Simulation summary

| formula | symmetry | method | shear modulus (Hill average) [GPa] | Young's modulus (Hill average) [GPa] | highest zone-centre vibration of the computed cell [cm⁻¹] | energy of mixing from NaAgC2 and NaAuC2 in the P4/mmm structure [meV/atom] | Poisson's ratio (Hill average) | longitudinal speed of sound in a polycrystal [km/s] |
|---|---|---|---|---|---|---|---|---|
| Na3Ag2AuC6 | #12 | MACE-MPA-0 (machine-learned potential) | 17.12 | 44.89 | 1939 | -0.125 | 0.311 | 3.946 |